First-principles data

[HSE06 hybrid DFT] wurtzite AlN (space group P63mc), Zr on Al's site next to Zr on Al's site, charge +1, spin 1/2, about Cs symmetry, nucleus: Al with 4 N at 1.88 to 1.89 Å, 5.33 Å from the atom with the most spin (remark: the isotropic part lacks core polarization): ²⁷Al Fermi contact coupling A_iso = 11.5 MHz, ²⁷Al anisotropic hyperfine constant b (A∥ = a + 2b) = 0.60 MHz
[DD-PBE0 on HSE06 geometries] cubic O3Y2 (space group No. 206), Hf_Y–Al_Y, charge 0, spin 1/2, on the Y site with 6 O at a mean 2.28 Å and the Y site with 6 O at a mean 2.28 Å, about C1 symmetry, nucleus: Al with 4 O at 1.81 to 1.88 Å, part of the defect, 3.37 Å from the atom with the most spin (remark: the isotropic part lacks core polarization): ²⁷Al Fermi contact coupling A_iso = 13.8 MHz, ²⁷Al anisotropic hyperfine constant b (A∥ = a + 2b) = 0.40 MHz
[PBEsol on HSE06 geometries] θ-Al2O3, v_O–Ga_Al, charge -1, spin 1/2, on the Al site with 4 O at a mean 1.77 Å and the O site with 3 Al at a mean 1.79 Å, about C1 symmetry, nucleus: Al with 3 O at 1.81 to 1.88 Å and 1 Ga at 2.42 Å, 2.99 Å from the atom with the most spin (remark: the isotropic part lacks core polarization): ²⁷Al Fermi contact coupling A_iso = 18.8 MHz, ²⁷Al anisotropic hyperfine constant b (A∥ = a + 2b) = 15.7 MHz
[PBEsol on HSE06 geometries] hexagonal La2O3 (space group No. 164), O_i–Al_La, charge +1, spin 1/2, about C1 symmetry, nucleus: Al with 4 O at 1.80 to 1.84 Å, part of the defect, 2.33 Å from the atom with the most spin (remark: the isotropic part lacks core polarization): ²⁷Al Fermi contact coupling A_iso = -9.37 MHz, ²⁷Al anisotropic hyperfine constant b (A∥ = a + 2b) = 0.49 MHz
[PBEsol on HSE06 geometries] InGaZnO4 (space group P2/m), Al on Zn's site next to Li on Zn's site, Ga and Zn ordered in rows, charge +1, spin 1/2, about C1 symmetry, nucleus: Al with 5 O at 1.80 to 2.09 Å, part of the defect, 4.14 Å from the atom with the most spin (remark: the isotropic part lacks core polarization): ²⁷Al Fermi contact coupling A_iso = -0.68 MHz, ²⁷Al anisotropic hyperfine constant b (A∥ = a + 2b) = 0.19 MHz
[PBEsol on HSE06 geometries] h-BN (space group No. 194), Be_B–Al_B, at the measured lattice, charge +1, spin 1, about C1 symmetry, nucleus: Al with 4 N at 1.77 to 2.01 Å, part of the defect, 1.79 Å from the atom with the most spin (remark: the isotropic part lacks core polarization): ²⁷Al Fermi contact coupling A_iso = -18.0 MHz, ²⁷Al anisotropic hyperfine constant b (A∥ = a + 2b) = 1.71 MHz
[PBEsol on HSE06 geometries] m-O2Zr, C_O–Al_Zr, charge 0, spin 1/2, on the O site with 3 Zr at a mean 2.09 Å, about C1 symmetry, nucleus: Al with 3 O at 1.78 to 1.89 Å and 1 C at 1.95 Å, part of the defect, 1.95 Å from the atom with the most spin (remark: this charge is never the stable one; the isotropic part lacks core polarization): ²⁷Al Fermi contact coupling A_iso = -28.9 MHz, ²⁷Al anisotropic hyperfine constant b (A∥ = a + 2b) = 1.71 MHz
[DD-PBE0 on HSE06 geometries] beta-Si3N4 (space group P63/m), Al on Si's site next to Mg on Si's site, charge 0, spin 1/2, about C1 symmetry, nucleus: Al with 4 N at 1.79 to 1.96 Å, part of the defect, 4.65 Å from the atom with the most spin (remark: the isotropic part lacks core polarization): ²⁷Al Fermi contact coupling A_iso = -0.52 MHz, ²⁷Al anisotropic hyperfine constant b (A∥ = a + 2b) = 0.22 MHz
[DD-PBE0 on HSE06 geometries] beta-Ga2O3 (space group No. 12), Fe_Ga–Al_Ga, charge 0, spin 5/2, on the Ga site with 6 O at a mean 2.00 Å and the Ga site with 6 O at a mean 2.00 Å, about C1 symmetry, nucleus: Al with 6 O at 1.89 to 2.00 Å, part of the defect, 3.03 Å from the atom with the most spin (remark: the isotropic part lacks core polarization): ²⁷Al Fermi contact coupling A_iso = 1.08 MHz, ²⁷Al anisotropic hyperfine constant b (A∥ = a + 2b) = 0.73 MHz
[PBEsol on HSE06 geometries] HfZrO4 (space group Pc), Al on Hf's site next to Al on Hf's site, polar orthorhombic phase, Hf and Zr in alternate (001) planes, charge -1, spin 1/2, about C1 symmetry, nucleus: Al with 6 O at 1.86 to 2.03 Å, part of the defect, 1.86 Å from the atom with the most spin (remark: this charge is never the stable one; the isotropic part lacks core polarization): ²⁷Al Fermi contact coupling A_iso = -25.3 MHz, ²⁷Al anisotropic hyperfine constant b (A∥ = a + 2b) = 1.17 MHz
[r²SCAN on HSE06 geometries] HfO4Si (space group No. 141), Ti_Hf–Al_Si, charge 0, spin 1/2, about Cs symmetry, nucleus: Al with 4 O at 1.70 to 1.83 Å, part of the defect, 1.83 Å from the atom with the most spin (remark: the isotropic part lacks core polarization): ²⁷Al Fermi contact coupling A_iso = -22.3 MHz, ²⁷Al anisotropic hyperfine constant b (A∥ = a + 2b) = 1.21 MHz